Simulation summary

crystal & space group & case & functional & remark & result & measured \\
\hline
Pt2S3Te & P3m1 & - & optB88-vdW & - & DOS within ~0.2 eV of E_F 0.247 states/eV per atom & - \\
LaScCu2 & P4/mmm, #123 & - & WC & - & DOS within ~0.2 eV of E_F 0.876 states/eV per atom; average Fermi velocity 3.915 10⁵ m/s; directionally averaged bare plasma frequency 4.823 eV; in-plane Drude plasma frequency 5.140 eV; Drude plasma energy ħω_p along the c axis 4.117 eV; direction-averaged ρλ 9.860 10⁻¹⁶ Ω m² & - \\
MgCdPt2In2 & P-4m2, #115 & +2% (001) biaxial strain, out-of-plane dimension fixed & DFT-r2SCAN & - & DOS within ~0.2 eV of E_F 0.407 states/eV per atom; average in-plane stress (tensile positive) 3.737 GPa & - \\
CrNi3Zn2 & P4/mmm, #123 & in the unit cell of MoNi3Zn2 & DFT-PBEsol & - & DOS within ~0.2 eV of E_F 0.738 states/eV per atom & - \\
V2CuAl & I4/mmm & - & LDA (VWN) & - & DOS within ~0.2 eV of E_F 0.784 states/eV per atom; average Fermi velocity 3.323 10⁵ m/s & - \\
Ca2GaAl & Cmcm & - & HSE12s & - & DOS within ~0.2 eV of E_F 0.461 states/eV per atom & - \\
Ti4Al3 & P6/mmm & - & HSEsol & - & DOS within ~0.2 eV of E_F 0.408 states/eV per atom & - \\
Hf4ZnP & I422, #97 & - & r2SCAN+D3(BJ) & - & DOS within ~0.2 eV of E_F 0.743 states/eV per atom & - \\
MnAl & Cmcm, #63 & - & SCAN+rVV10 & - & DOS within ~0.2 eV of E_F 0.537 states/eV per atom; average Fermi velocity 4.950 10⁵ m/s; spin polarization around the Fermi energy -36.05 %; highest spin magnetic moment among all atomic sites 3.264 μ_B & MnAl (τ, P4/mmm): ordered moment = 1.94 μB (for Mn) \\
Rh2CuAl4 & P4/mmm, #123 & - & WC & doubtful & DOS within ~0.2 eV of E_F 0.390 states/eV per atom & - \\
HfTaVSi6 & P2, #3 & - & BEEF-vdW & - & DOS within ~0.2 eV of E_F 0.273 states/eV per atom & - \\
Ti2Si & I4/mcm, #140 & - & WC & - & DOS within ~0.2 eV of E_F 0.515 states/eV per atom & - \\
BeZnPbSiAs4 & I-4, #82 & in the unit cell of BeZnGeSiAs4 & DFT-PBEsol & - & DOS within ~0.2 eV of E_F 0.038 states/eV per atom & - \\
ZrAuCl6 & P-1 & - & DFT-PBEsol & - & DOS within ~0.2 eV of E_F 0.566 states/eV per atom & - \\
HfW3 & P4/mmm, #123 & in the unit cell of HfNb3 & DFT-r2SCAN & - & DOS within ~0.2 eV of E_F 0.967 states/eV per atom; average Fermi velocity 4.929 10⁵ m/s; directionally averaged bare plasma frequency 6.448 eV; in-plane Drude plasma frequency 6.468 eV; Drude plasma energy ħω_p along the c axis 6.409 eV; direction-averaged ρλ 7.122 10⁻¹⁶ Ω m² & - \\
Ti2WNbC4 & P4mm, #99 & - & OFR2 & - & DOS within ~0.2 eV of E_F 0.360 states/eV per atom & - \\
ScHfZn4 & P4/mmm, #123 & - & DFT-PBEsol & - & DOS within ~0.2 eV of E_F 0.664 states/eV per atom; directionally averaged bare plasma frequency 5.433 eV; in-plane Drude plasma frequency 5.778 eV; direction-averaged ρλ 9.850 10⁻¹⁶ Ω m²; ρ_0λ within the basal plane 8.775 10⁻¹⁶ Ω m² & - \\
Ta2Se3 & P2_1/m, #11 & biaxial ε_∥ = +2.4%, (100) plane & DFT-r2SCAN & - & DOS within ~0.2 eV of E_F 0.399 states/eV per atom; strain energy E_s 10.20 meV atom⁻¹; average in-plane stress (tensile positive) 3.169 GPa & - \\
Cu2GeSe2Te & Imm2, #44 & - & optB88-vdW & - & DOS within ~0.2 eV of E_F 0.086 states/eV per atom & - \\
Be5Hf & P6/mmm & - & DFT (LDA) & - & DOS within ~0.2 eV of E_F 0.250 states/eV per atom & - \\
Ti5Pd & Cmmm & - & DFT-PBEsol & - & DOS within ~0.2 eV of E_F 1.351 states/eV per atom & - \\
TaTi2Mo5 & I4/mmm, #139 & - & rMS-RPBEl & - & DOS within ~0.2 eV of E_F 0.941 states/eV per atom & - \\
WCu3 & P63/mmc & on the lattice of WIr3 & DFT-HSE06 & - & DOS within ~0.2 eV of E_F 0.545 states/eV per atom & - \\
La2Zn4AlGa3 & C222, #21 & - & DFT-HSE06 & doubtful & DOS within ~0.2 eV of E_F 0.284 states/eV per atom & - \\
Re5Ga & Cmmm, #65 & - & DFT-PBEsol & - & DOS within ~0.2 eV of E_F 0.955 states/eV per atom; shear modulus (VRH average) 78.51 GPa; VRH Young's modulus 217.8 GPa; Hill-averaged Poisson ratio 0.387; longitudinal wave velocity of the polycrystalline aggregate 4.731 km s⁻¹; polycrystalline shear wave velocity 2.029 km s⁻¹ & - \\
Al2AsSb & R-3m & - & DFT (LDA) & - & DOS within ~0.2 eV of E_F 0.374 states/eV per atom; average Fermi velocity 8.503 10⁵ m/s & - \\
LaZr3N4 & Pm-3m, #221 & - & DFT-PBEsol & - & DOS within ~0.2 eV of E_F 0.331 states/eV per atom; shear modulus (VRH average) 128.4 GPa; VRH Young's modulus 322.6 GPa; stiffness matrix element C11 439.1 GPa; stiffness matrix element C12 111.7 GPa; stiffness matrix element C44 109.0 GPa & - \\
Au3Ga2B & Pmm2, #25 & - & HISS+SOC & - & DOS within ~0.2 eV of E_F 0.208 states/eV per atom & - \\
ScZnGaAl & Pmmm, #47 & - & SCAN & - & DOS within ~0.2 eV of E_F 0.285 states/eV per atom; average Fermi velocity 8.115 10⁵ m/s & - \\
ZnSbS & Pmn2_1, #31 & in the unit cell of CoSbS & DFT-HSE06 & - & DOS within ~0.2 eV of E_F 0.275 states/eV per atom & - \\
ScNbRu4 & F-43m, #216 & - & PBEsol+SOC & - & DOS within ~0.2 eV of E_F 1.099 states/eV per atom & - \\
Zr2AgCu & P4mm & - & DFT-PBEsol & - & DOS within ~0.2 eV of E_F 0.575 states/eV per atom; average Fermi velocity 4.807 10⁵ m/s; shear modulus (VRH average) 52.00 GPa; VRH Young's modulus 136.9 GPa; stiffness matrix element C11 169.7 GPa; stiffness matrix element C12 93.39 GPa & - \\